Computed values

| Compound | Symmetry | Case | Functional | Remark | Result | experiment |
|---|---|---|---|---|---|---|
| GaAlSb2 | #160 | - | DFT-PBE | - | formation energy per atom -0.17 eV per atom | - |
| LiGaS2 | #31 | neutral S monovacancy (VS) (next to 1 Ga and 3 Li), 32-atom supercell, elemental reference states | DFT-PBE | doubtful: it includes the strain energy of another functional's geometry | formation energy 1.47 eV | - |
| LaIn3 | Pm-3m | - | DFT-PBE | - | density of electronic states g(E) within roughly 0.4 eV on either side of the Fermi level 0.454 states/eV per atom | - |
| delafossite YCuO2 | R-3m | Mg substituting for Cu, 1 in 7 | LDA+U | - | calculated width of the largest electronic gap close to E_F 2.023 eV; calculated energy of the lowest unoccupied state relative to the highest occupied state 0.000 eV | undoped YCuO2 (phase not stated): optical gap = 3.5 eV |
| Zr2InC MAX phase(10-10) | #194 | thickness t = 14.4 Å | DFT-PBE | - | work function 3.31 eV | - |
| SnSi5Ge6 | #25 | Sb on the Ge site (SbGe) (site 4 of 4), on 1 of 12 sublattice sites | GFN1-xTB (tight binding) | - | calculated energy of the lowest unoccupied state relative to the highest occupied state 0.000 eV | - |
| YSc4N5 | I4/m | (110) surface, 10.2 Å film | DFT-PBE | - | electron affinity 3.34 eV | - |
| Al2PAs(11-20) | #156 | thickness t = 9.9 Å | DFT (LDA) | doubtful: it includes the strain energy of another functional's geometry | surface energy 0.89 J m⁻² | - |
| CoP | - | (001) film, roughly 11 Å in thickness, outermost P sites occupied by B | optB88-vdW | - | work function 5.10 eV | - |
| SnGeO4 | #14 | - | DFT-PBEsol | - | lattice constant a 4.911 angstrom; unit-cell edge length b 4.907 angstrom; c-axis lattice parameter 4.927 angstrom; density 7.153 g/cm3; average nearest-neighbor distance 1.925 angstrom; β (conventional cell) 93.25 ° | - |
| Ti3Cr2N5 | #12 | - | WC | - | net magnetic moment μ 0.38 μB/atom | - |
| WTaS2Se2 | P-6m2 | - | DFT-PBE | - | density of electronic states g(E) within roughly 0.4 eV on either side of the Fermi level 0.364 states/eV per atom | - |
| Cd4Se2STe | #6 | - | Stillinger-Weber (force field) | - | transverse elastic wave velocity in the polycrystal 2.280 km s⁻¹; elastic-constant Debye temperature T_D 247.4 K | - |
| MgZnO2(010) | #26 | thickness t = 16.8 Å | MACE-MPA-0+D3(BJ) (machine-learned potential) | - | surface energy 1.56 J m⁻² | - |
| Mo3Sn | - | (0001) film, roughly 9 Å in thickness, outermost Sn sites occupied by Cd | DFT (LDA) | - | density of electronic states g(E) within roughly 0.2 eV on either side of the Fermi level 0.907 states/eV per atom | - |
| rock-salt BaS(001) | #225 | thickness t = 12.9 Å | DFT-PBE | - | surface energy 0.31 J m⁻² | - |
| Zn5SSe2Te2 | #8 | - | DFT-PBEsol | - | lattice constant a 7.056 angstrom; unit-cell edge length b 4.074 angstrom; c-axis lattice parameter 16.77 angstrom | - |
| RuCuAl4 | P4/mmm | - | DFT-r2SCAN | - | lattice constant a 4.274 angstrom; c-axis lattice parameter 5.404 angstrom | - |
| Hg2SiO4 | #70 | sheet, 2 layers thick | HSE06@PBE | - | electron affinity 3.73 eV | - |
| AgInTe2 | I-42d | - | HSE06@PBE | - | calculated lowest direct bandgap 0.958 eV | smallest direct gap = 1.12 eV (300 K, absorption) |
| TiS2 | #164 | sheet, 1-layer | r²SCAN+rVV10 | - | electron affinity 5.80 eV | - |
| HfZr3O8 | #115 | Ta on the Hf site (TaHf), on 1 of 4 sublattice sites | DFT-PBE | doubtful: the moment doesn't fit the electron count, so bands are partly filled on this k-mesh | cell spin magnetic moment 0.881 μB; highest spin moment of any atom 0.295 μB | - |
| Ni2GeSi | #26 | - | SevenNet-0 (machine-learned potential) | - | Hill shear modulus 35.45 GPa; Hill-averaged Young's modulus 98.49 GPa | - |
| bcc In(111) | - | thickness t = 5.5 Å | r²SCAN+rVV10 | doubtful: it includes the strain energy of another functional's geometry | surface energy 0.49 J m⁻² | In (phase not stated): mean surface energy = 0.674 J/m² (high temperature, printed temperature unit doubtful) |